Computed values

Randomly distributed S_Cu substitutional defects in Cu (space group Fm-3m) (concentration of 2.9 per 100 host sites) was studied in LDA on PBEsol geometries, where its Fermi-level DOS per atom equals 0.29 states/(eV atom).
Randomly distributed Si_Cr substitutional defects in Cr3Si (space group Pm-3n) (8% of Cr sites or 6.2 defects per 100 total sites, initial magnetic moments parallel) was studied in DFT (PBEsol), where its Fermi-level DOS per atom equals 0.73 states/(eV atom).
Within DFT (PBEsol), Ti72Al18N10 (amorphous) (generated by melt quenching) (remark: one sample is partly crystalline; a learned potential made the glass) is found to have a DOS(EF) of 1.0 states/(eV atom).
Within PBEsol on rescaled r²SCAN geometries, an isolated 1.94 nm thick (10-10) slab of IrAl3 (space group P63/mmc) (16 atomic layers, symmetric Al termination) (remark: partly reconstructed from the ideal cut) is found to have a Fermi-level DOS per atom of 0.198 states/(eV atom).
An isolated 0.59 nm thick (001) slab of TaAs (space group I41md) (4 atomic planes, different top and bottom terminations (top: Ta), ordered array of 8.4 O adatoms per nm² on the upper surface) was studied in PBEsol + non-self-consistent spin-orbit coupling on rescaled r²SCAN geometries, where its density of states at the Fermi energy per conductor atom equals 0.377 states/(eV atom).
Cl randomly substituted for Al in Ru2Al3 (space group I4/mmm, no. 139) (defect-to-lattice-site ratio 6.0:100, corresponding to 10% of the aluminum positions) was studied in LDA on PBEsol geometries, where its Fermi-level DOS per atom equals 0.23 states/(eV atom).
Randomly distributed Ru_W substitutional defects in WC (space group P-6m2) (24% of W sites, equivalent to 11.8 per 100 total lattice sites) was studied in r²SCAN on PBEsol geometries, where its Fermi-level DOS per atom equals 0.26 states/(eV atom).
Randomly distributed S_Si substitutional defects in TiSi2 (space group Fddd) (18% of Si sites, equivalent to 11.9 per 100 total lattice sites) was studied in DFT (PBEsol), where its Fermi-level DOS per atom equals 0.40 states/(eV atom).
Within RPBE on rescaled r²SCAN geometries, an isolated 2.95 nm thick (10-11) slab of Re (space group P63/mmc) (28-atomic-layer slab, Re-terminated on both sides with an unrelaxed first interlayer spacing of 0.35 Å) is found to have a Fermi-level DOS per atom of 0.849 states/(eV atom).
Within PBEsol on rescaled r²SCAN geometries, a free-standing 0.42 nm diameter [110] nanowire of TaC (space group Fm-3m) (4 atoms per repeat, as Ta2C2) is found to have a N(EF) (with broadening, EF within the gap) of 0.360 states/(eV atom).
Ru50Mo50 (amorphous) (generated by melt quenching) was studied in LDA on PBEsol geometries (remark: a learned potential made the glass), where its DOS(EF) equals 0.91 states/(eV atom).
Within r2SCAN meta-GGA, an isolated 0.67 nm thick (010) slab of NiSi (space group Pnma) (4 atomic planes, ordered array of 3.5 Cl adatoms per nm² on the upper surface) is found to have a density of states at the Fermi energy per conductor atom of 0.324 states/(eV atom).
A free-standing 0.8 nm thick (11-20) film of Ni2Al3 (space group P-3m1) (4 atomic layers) was studied in PBEsol on rescaled r²SCAN geometries, where its Fermi-level DOS per atom equals 0.411 states/(eV atom).
An isolated 0.42 nm thick (110) slab of ZrAl3 (space group I4/mmm) (D023, 3 atomic planes, Al termination on top and bottom) was studied in RPBE on rescaled r²SCAN geometries (remark: partly reconstructed from the ideal cut), where its Fermi-level DOS per atom equals 0.401 states/(eV atom).
An isolated 1.61 nm thick (10-10) slab of TaSi2 (space group P6222) (23-layer slab, Si-terminated on both sides, outermost Si–Si interlayer spacing 0.66 Å before relaxation) was studied in r2SCAN meta-GGA, where its Fermi-level DOS per atom equals 0.425 states/(eV atom).
Within DFT (PBEsol), randomly distributed Zr_Mo substitutional defects in Mo (space group Im-3m) (concentration of 12.0 per 100 host sites) is found to have a Fermi-level DOS per atom of 0.55 states/(eV atom).